DFT results

At the GGA-PBEsol level, the L21 Ni2MnSn(110) surface (4.2 Å thick) shows a work function of 4.44 eV.
At the PBEsol+D3(BJ) level, the (11-20) surface of Bi2Sb2Te3 (R-3m) (6.6 Å film) shows a work function of 4.52 eV.
According to TASK, the ScNbSi(100) surface (P4/nmm, no. 129) (9.6 Å thick) has a work function of 3.29 eV.
At the r2SCAN+D3(BJ) level, a sheet of NbMo3S4Se4 (Cm) (2 layers) shows a work function of 5.76 eV.
At the GGA-PBEsol level, a (100) film of Ti3GaAl2 (~8 Å thick ({112} of the parent tetragonal lattice), outermost Al replaced by Ge) shows a work function of 3.96 eV.
According to WC, the RhCoAl2(110) surface (Fm-3m, no. 225) (8.2 Å thick) has a work function of 4.93 eV.
According to vdW-DF-C09, the Sc4TiO4Se4(100) surface (C2/m, no. 12) (6.6 Å thick) has a work function of 3.70 eV.
At the GGA-PBEsol level, a sheet of Hf2SiAsTe2 (P-4m2, no. 115) (number of layers: 1) shows a work function of 4.71 eV.
According to HISS+SOC, the Nb3N(001) surface (Pnma, no. 62) (8.1 Å thick) has a work function of 3.39 eV.
According to GGA-PBEsol, the Ga6Sn(101) surface (P4/nbm, no. 125) (4.7 Å thick) has a work function of 4.29 eV.
At the r2SCAN+rVV10 level, the MnAlB(010) surface (C2/m, no. 12) (4.4 Å thick) shows a work function of 4.62 eV.
According to HSE, the Zn2SnAs3(010) surface (Cc, no. 9) (12.2 Å thick) has a work function of 5.45 eV.